TiMoSe<sub>4</sub> (titanium molybdenum selenide) (Cm), two-dimensional structure, 2-layer slab
functional: r2SCAN+D3(BJ)
cleavage energy E<sub>cl</sub>: 0.48 J m⁻²

W<sub>2</sub>Mo<sub>3</sub>S<sub>4</sub>Se<sub>6</sub> (Cm), two-dimensional structure, layer number N = 1
functional: PET-OMat-S+D3(BJ) (machine-learned potential)
cleavage energy E<sub>cl</sub>: 0.53 J m⁻²

SnHgSe2 (R3m), sheet, 2 layers
functional: r2SCAN+D3(BJ)
cleavage energy E<sub>cl</sub>: 0.38 J m⁻²

Pt<sub>2</sub>PdSe<sub>6</sub> (platinum palladium selenide) (P-31m), two-dimensional structure, 2-layer slab
functional: r2SCAN+D3(BJ)
cleavage energy E<sub>cl</sub>: 0.52 J m⁻²

InBi<sub>2</sub>Se<sub>4</sub> (indium bismuth selenide) (R-3m), two-dimensional structure, 2-layer slab
functional: r2SCAN+D4+SOC
cleavage energy E<sub>cl</sub>: 0.28 J m⁻²

ThSe<sub>2</sub>Cl<sub>2</sub> (C2/m), two-dimensional structure, 2-layer slab
functional: rVV10
cleavage energy E<sub>cl</sub>: 0.30 J m⁻²

V<sub>2</sub>S (vanadium sulfide) (P4/nmm), two-dimensional structure, layer number N = 1
functional: r2SCAN+D3(BJ)
cleavage energy E<sub>cl</sub>: 0.91 J m⁻²

Sb2S3 (P21/m), sheet, 1 layer
functional: r2SCAN+rVV10
cleavage energy E<sub>cl</sub>: 0.39 J m⁻²

Cu<sub>2</sub>ZrS<sub>3</sub> (copper zirconium sulfide) (P2<sub>1</sub>/m), two-dimensional structure, 2-layer slab
functional: MACE-MPA-0+D3(BJ) (machine-learned potential)
remark: doubtful: the cells may differ in a second way, such as a distortion that only some of them made, so their differences needn't come from the stated change
cleavage energy E<sub>cl</sub>: 0.73 J m⁻²

In<sub>2</sub>PbF<sub>4</sub> (indium lead fluoride) (I4/mmm), two-dimensional structure, 2-layer slab
functional: r2SCAN+rVV10
cleavage energy E<sub>cl</sub>: 0.47 J m⁻²

gray As (R-3m), two-dimensional structure, 3-layer slab
functional: r2SCAN+D3(BJ)
cleavage energy E<sub>cl</sub>: 0.51 J m⁻²

In<sub>2</sub>Te<sub>3</sub> (indium telluride) (P1), two-dimensional structure, layer number N = 1
functional: rVV10
cleavage energy E<sub>cl</sub>: 0.37 J m⁻²

Zr<sub>3</sub>NbTe<sub>8</sub> (zirconium niobium telluride) (R-3m), two-dimensional structure, layer number N = 1
functional: BEEF-vdW
cleavage energy E<sub>cl</sub>: 0.21 J m⁻²

InRhF6 (C2/m), sheet, 3 layers
functional: rVV10
cleavage energy E<sub>cl</sub>: 0.35 J m⁻²

TiSnPtS<sub>6</sub> (titanium tin platinum sulfide) (R3), two-dimensional structure, layer number N = 1
functional: rVV10
cleavage energy E<sub>cl</sub>: 0.38 J m⁻²

Sn<sub>3</sub>S<sub>4</sub>Se<sub>2</sub> (C2/m), two-dimensional structure, layer number N = 1
functional: r2SCAN+D3(BJ)
cleavage energy E<sub>cl</sub>: 0.28 J m⁻²